Calculated properties

bare zinc-blende ZnS(110), etch step *SH + *SH → *S + H2S(g) (H2S forming from SH and a neighbouring SH; once the site has reacted with 2 HCl), 1.22 nm² supercell / ωB97M-V//r²SCAN+rVV10 (remark: not checked against measurements; a higher saddle may lie on the way; a spin crossing wasn't calculated; other bonds change too; the initial surface may have a lower form; the path doesn't form the gaseous product; the saddle covers only a later part of the step; the saddle covers only part of the step) / backward barrier from the adsorbed product state: 1.12 eV
tetragonal germania, Ga substituting for Ge, charge 0, spin 1/2, about Cs symmetry, nucleus: Ge with 6 O at 1.83 to 2.00 Å, 2.0 Å from the atom with the most spin / HSE06 / N↑ − N↓ in the atom's Voronoi cell: -0.008 electrons / spin-up minus spin-down s occupation in the atom's PAW sphere: -0.002 electrons / p contribution to the site's PAW-sphere spin magnetisation: -0.006 electrons / integrated d spin density inside the atomic PAW sphere: -0.002 electrons
first intermediate in the aqueous cleavage of the Si-N bond of Si(NHSiH3)(OH)2-NHSiH3 (a cluster model of silicon nitride) by two HF, 3 further explicit waters, etchant at 1 mol/L, its parts already together, associative path; at this point: adduct / ωB97M-V/SMD//B3LYP-D4 / Si–N(leaving group) Wiberg bond index: 0.78 / q_IAO(central Si): 1.84 e / intrinsic atomic orbital (IAO) charge of the departing nitrogen: -1.18 e / Si-F WBO (newly formed bond): 0.49
a-In-Zn-O (cation ratio In:Zn = 1:1), In atom (bonded to 4 O and 1 H; to 5 O without the defect; 1.83 Å from the defect) at an O vacancy holding one H (charge +1; as H on metal; the missing O was bonded to 1 In and 3 Zn; nearest metals In at 1.8 Å, Zn at 2.1 Å, Zn at 2.3 Å, Zn at 3.1 Å and Zn at 3.3 Å) / HSE06 on r²SCAN geometries (remark: such values missed their lab check, which had only other elements; a learned potential made the glass; includes a lasting rearrangement of the glass) / ¹¹⁵In C_Q: 139 MHz
single CuInP₂S₆-type layer of AgAlP₂Se₆, dipole-up state, relaxation started from a polar geometry / LDA (remark: not checked against measurements; it has no polar well) / valence band maximum with respect to the top-surface vacuum level: -5.547 eV / E_CBM − E_vac (top side): -4.077 eV
amorphous In-Ga-Zn oxide (In:Ga:Zn = 4:1:1), In atom (bonded to 5 O at 2.03 to 2.54 Å), defect-free, quenched sample 5 / r²SCAN (remark: such values missed their lab check, which had only other elements; a learned potential made the glass) / ¹¹⁵In C_Q: -313 MHz / electric field gradient asymmetry parameter: 0.60
amorphous In-Ga-Zn-O (In:Ga:Zn = 3:2:1), O atom (neighbours In at 2.18 Å (which has 5 O), In at 2.26 Å (6 O), In at 2.28 Å (6 O), In at 2.32 Å (5 O); 2.53 Å from the defect) at an O vacancy (charge +2; the missing O was bonded to 4 In; nearest metals In at 2.3 Å, In at 2.4 Å, In at 2.6 Å, In at 2.7 Å and Ga at 3.3 Å) / HSE06 ΔSCF on r²SCAN geometries (remark: not checked against measurements; a learned potential made the glass; the structure isn't a minimum in HSE06; without the cell's charged background, about 0.2 eV higher per unit of positive charge) / O 1s core-level shift (CLS) from the mean O binding energy in the pristine film: -0.22 eV
wurtzite gallium(III) nitride (P6₃mc), Mo substituting for Ga, defect charge +1, total spin 1, approximate point group C3v / HSE06 / net unpaired spin on all gallium atoms combined: 0.14 electrons / net unpaired spin on all molybdenum atoms combined: 1.57 electrons / net unpaired spin on all nitrogen atoms combined: 0.29 electrons
SiH* → H* + Si* on Rh(100) / rev-vdW-DF2 (remark: not checked against measurements) / reaction energy E_rxn, non-interacting separate adsorbates: -0.24 eV
O diffusion along the coincidence interface of Ir(111) with N-terminated WC-type TaN(0001), matched at 16:13 surface cells, rotated by 13.9°, TaN strained by 2.7% and 2.7% / RPBE (remark: the same calculation in r2SCAN missed its lab check; an idealized interface; metastable, as the host can rebuild around the defect; some host atoms leave their sites in the lowest form) / diffusion barrier of interstitial O along [-101]: 1.66 eV / diffusion barrier of interstitial O along [1-21]: 1.66 eV
fluorine interstitial (F_i) in a-In-Ga-Zn-O with In:Ga:Zn = 2:2:1 / HSE06 (relaxed in HSE06) (remark: a learned potential made the glass; not checked against measurements; a lower hop is often missed; one hop doesn't show how mobile it is) / standard deviation over sites of the lowest single-hop barrier for F migration, charge -1: 0.48 eV
the aqueous cleavage of the Si-N bond of Si(NHSiH3)(NH2)2-NH2 (a cluster model of silicon nitride) by F⁻ with NH4⁺, 3 further explicit waters, etchant at 1 mol/L, its parts already together, associative path / ωB97M-V/SMD//B3LYP-D4 (remark: this method missed its lab check; ωB97M-V's Si-N barriers are far below those from measured etch rates) / contribution of the gas-phase electronic energy to Δ‡G at T = 25 °C: -46.8 kJ mol⁻¹ / continuum solvation term of the activation Gibbs energy ΔG‡ at 25 °C: 25.9 kJ mol⁻¹ / ZPE correction to the activation free energy at 25 °C: 8.1 kJ mol⁻¹ / thermal enthalpy term in the activation free energy at 25 °C: 2.0 kJ mol⁻¹ / entropic component of the activation free energy (−TΔS, 25 °C): 46.9 kJ mol⁻¹
cation-codoped polar orthorhombic Hf₀.₅Zr₀.₅O₂ containing Y (6.25% of cation sites) and P (6.25% of cation sites), unstressed, disorder represented by a single Hf₁₄Zr₁₄Y₂P₂O₆₄ quasirandom cell / r²SCAN (remark: not checked against measurements) / average high-frequency dielectric constant ε∞: 4.66
N_O-F complex near the a-Al₂O₃/a-InGaZnO₄ interface, 2.5 Å into the a-InGaZnO₄ from interface 1 / r²SCAN (remark: one site in one model; one charge is only metastable; the glass itself may hold the carrier; includes a wider rearrangement of the stack; an unsure charge correction; the same calculation in HSE06 missed its lab check) / trap energy ET − EV for the +4/+3 transition, with respect to the a-InGaZnO₄ valence band: 1.55 eV
diamond cubic silicon, substitutional Au dopant complexed with a substitutional Al dopant, charge 0, spin 1, about C3v symmetry, nucleus: Si with 3 Si at 2.34 to 2.37 Å and 1 Al at 2.43 Å, 4.05 Å from the atom with the most spin, mean of 3 alike / HSE06 (remark: the ground state is unsure; the isotropic part lacks core polarization) / A_iso(²⁹Si): -8.19 MHz / A_dip(²⁹Si) (A∥ = A_iso + 2A_dip): -2.43 MHz
gaseous RuOCl2F2 / ωB97X-D3(BJ) / dipole moment μ: 2.13 D
reaction of the OH⁻ anion with GeH₂F–SiH₃ (model compound for SiGe) that cleaves the Ge–Si linkage in water, associative pathway, 3 additional explicit waters, etchant concentration 1 mol/L / r²SCAN-D4/SMD//B3LYP-D4 (remark: this method missed its lab check; no saddle was found, so a constrained structure stands in for it) / free energy of the second transition state (Ge–Si bond breaking) relative to the isolated reactants at 25 °C: 85.1 kJ mol⁻¹ / free energy of the Ge–O bond-forming transition state TS3 relative to the isolated reactants at 25 °C: 79.7 kJ mol⁻¹
near-interface Si dangling bond with two Si and one Ge back-bonds at SiO₂ on Si-strained Si₀.₅Ge₀.₅(001), 0.8 Å into the Si0.5Ge0.5 from interface 2, total charge +1, reaction: Si-H + H in a bond of the channel → bare Si + H2 / HISS + transition-state theory with a kT/h prefactor (remark: one path at one site in one model; the H2 is bound to the site; the same calculation in HSE06 missed its lab check) / log10 kr (s⁻¹, ZPE-corrected, T = 125 °C): 8.2 / log10 kr (s⁻¹, ZPE-corrected, T = 400 °C): 10.4
adsorbed silver cluster of 2 atoms on single-layer MoSe₂, most favorable adsorption geometry found, cluster unreacted with the surface / r²SCAN+rVV10 (remark: this method missed its lab check) / binding energy per atom relative to isolated adatoms (positive = bound): 0.53 eV / ΔE for detaching one adatom to infinite separation on the surface: 1.05 eV / formation energy per atom relative to the bulk metal: 1.80 eV / cohesive energy per atom of the adsorbed cluster, including its bonding to the surface, vs. free atoms (positive = bound): 1.37 eV
vitreous Hf₂Si₂O₅N₂, reaction Si-O + H2 → Si-H + H-O of one molecule with one Si-O bond, at one 1.59 Å bond picked as typical, with the attacked Si bonded to 2 O and 2 N, and the leaving O to 1 Si and 1 Hf at an angle of 171° to the bond, at the transition state / r²SCAN+rVV10 (remark: a learned potential made the glass; other bonds change too; the attacked bond doesn't fully break) / wavenumber of the imaginary mode with the remaining glass immobilised: 356 cm⁻¹ / distance of the departing oxygen atom from the attacked silicon atom: 1.73 Å / distance of the molecule's attacking hydrogen atom from the attacked silicon atom: 1.71 Å / distance between the attacking H of the molecule and the transferred H: 1.27 Å / O···H distance (leaving atom to transferred atom): 1.07 Å
amorphous In-Ga-Zn-O (In:Ga:Zn = 2:3:1), Ga atom (bonded to 5 O at 1.87 to 2.15 Å), defect-free quenched configuration #7 / r²SCAN (remark: such values missed their lab check; a learned potential made the glass) / ⁷¹Ga C_Q: 29.7 MHz / electric field gradient asymmetry parameter: 0.26
gas-phase dissociation W(CO)5(NMe3) → W(CO)5 + NMe3 / PBE0-D3(BJ)//ωB97X-D3(BJ) (remark: not checked against measurements) / BDE(0 K): 1.53 eV
amorphous Si3N4 with 4.3 F and 4.3 NH per nm², etch step (*N)2SiF2 + ClF3(g) → (*N)SiF3 + *N(ClF2) (ClF3 breaking the Si-N back bond; once the site has reacted with 1 HF), at the Si that starts bonded to F at 1.58, F at 1.58, N at 1.72 and N at 1.74 Å, whose 1.72 Å bond breaks, 1.16 nm² cell / r²SCAN+rVV10 (remark: its edge-sharing tetrahedra may be unusually reactive; one patch of a glass that a learned potential made; one site of one small amorphous model; the surface is metastable, as it has a lower form) / change in outward dipole moment per cell from the initial surface to the adsorbed products: -0.27 e Å
Cl-covered CoSi₂(111), Si-Co-Si trilayer terminated (0.9 Cl per nm², starting from the bare surface), reaction HCl(g) → Cl(surface) + 1/2 H2(g), 1.10 nm² supercell / rev-vdW-DF2//r²SCAN+rVV10 (remark: not checked against measurements) / mean ΔE_rxn from zero up to this coverage: -0.99 eV